First-principles data

Formula, Space group, Method, Result, experiment
BaB2HfO6, R-3c, SevenNet-l3i5 (machine-learned potential), Voigt–Reuss–Hill shear modulus 36.09 GPa; E_Hill 95.48 GPa; C11 209.6 GPa; C12 66.14 GPa; C13 61.45 GPa; C33 88.27 GPa, -
ordered KLi2P0.5Sb0.5, Pmm2, PET-MAD-S 1.6 (machine-learned potential), Voigt–Reuss–Hill shear modulus 14.98 GPa; E_Hill 36.63 GPa; Poisson's ratio (Voigt–Reuss–Hill average) 0.222; v_L (polycrystal) 4.350 km s⁻¹; transverse elastic wave velocity in the polycrystal 2.599 km s⁻¹; elastic Debye temperature θ_D 296.0 K, -
MgCd2Zn3Te6, Cm, MACE-MPA-0+D3(BJ) (machine-learned potential), Voigt–Reuss–Hill shear modulus 14.80 GPa; E_Hill 40.06 GPa; Poisson's ratio (Voigt–Reuss–Hill average) 0.353; v_L (polycrystal) 3.501 km s⁻¹; transverse elastic wave velocity in the polycrystal 1.668 km s⁻¹; elastic Debye temperature θ_D 176.9 K, -
Al1 Fe2 Zr2, Immm, EAM (force field), Voigt–Reuss–Hill shear modulus 36.42 GPa; E_Hill 100.3 GPa; Poisson's ratio (Voigt–Reuss–Hill average) 0.378; v_L (polycrystal) 5.371 km s⁻¹; transverse elastic wave velocity in the polycrystal 2.382 km s⁻¹; elastic Debye temperature θ_D 313.6 K, -
Ba4SbP, Cmcm, hybrid DFT (HSE06), Voigt–Reuss–Hill shear modulus 12.24 GPa; E_Hill 31.78 GPa; frequency of the highest optical mode at Γ in the computed cell 174.9 cm^-1; Poisson's ratio (Voigt–Reuss–Hill average) 0.298; v_L (polycrystal) 2.955 km s⁻¹; transverse elastic wave velocity in the polycrystal 1.584 km s⁻¹, -
GaAl2PAs2, I-4m2, GFN1-xTB (tight binding), Voigt–Reuss–Hill shear modulus 32.36 GPa; E_Hill 83.23 GPa; C11 115.7 GPa; C12 30.08 GPa; C13 50.24 GPa; C33 91.33 GPa, -
Mg1 O1, Cmc21, PET-OMAD-S (machine-learned potential), Voigt–Reuss–Hill shear modulus 41.52 GPa; E_Hill 111.2 GPa; frequency of the highest optical mode at Γ in the computed cell 539.4 cm^-1; Poisson's ratio (Voigt–Reuss–Hill average) 0.339; v_L (polycrystal) 7.780 km s⁻¹; transverse elastic wave velocity in the polycrystal 3.842 km s⁻¹, "Mg1 O1 (Fm-3m): Young's modulus 310 GPa (ceramic, typical value), Poisson's ratio 0.18 (298 K); Mg1 O1 (periclase (rocksalt), Fm-3m): shear modulus 130.2 GPa (298 K, adiabatic); Mg1 O1 (periclase, Fm-3m): longitudinal speed of sound 9.661 km/s (polycrystal, 298 K, ultrasonic interferometry); Mg1 O1 (rock salt, Fm-3m): transverse speed of sound 6.014 km/s (300 K, Hill average of single-crystal constants, ultrasonic pulse)"
ordered CuCd0.5Zn0.5O2, I-42m, PET-OMat-S (machine-learned potential), Voigt–Reuss–Hill shear modulus 42.12 GPa; E_Hill 113.8 GPa; C11 269.8 GPa; C12 122.4 GPa; C13 61.51 GPa; C33 171.3 GPa, -
O5 Sb2 Sr2, C2/m, DFT (PBEsol), Voigt–Reuss–Hill shear modulus 19.10 GPa; E_Hill 50.37 GPa; Poisson's ratio (Voigt–Reuss–Hill average) 0.319; v_L (polycrystal) 3.684 km s⁻¹; transverse elastic wave velocity in the polycrystal 1.901 km s⁻¹, -
Mg2 Nb1 O6 Y1, R3, SevenNet-0 (machine-learned potential), Voigt–Reuss–Hill shear modulus 64.15 GPa; E_Hill 166.4 GPa; C11 235.3 GPa; C12 108.4 GPa; C13 86.25 GPa; C33 204.2 GPa, -
SrLaPt2Ge6, Amm2, PET-OMat-S (machine-learned potential), Voigt–Reuss–Hill shear modulus 36.61 GPa; E_Hill 96.08 GPa; Poisson's ratio (Voigt–Reuss–Hill average) 0.312; v_L (polycrystal) 4.001 km s⁻¹; transverse elastic wave velocity in the polycrystal 2.090 km s⁻¹; elastic Debye temperature θ_D 252.9 K, -
Ag1 Ga1 O8 Se2, C2/m, DFT (PBEsol), Voigt–Reuss–Hill shear modulus 23.97 GPa; E_Hill 61.05 GPa; Poisson's ratio (Voigt–Reuss–Hill average) 0.274; v_L (polycrystal) 4.016 km s⁻¹; transverse elastic wave velocity in the polycrystal 2.242 km s⁻¹, -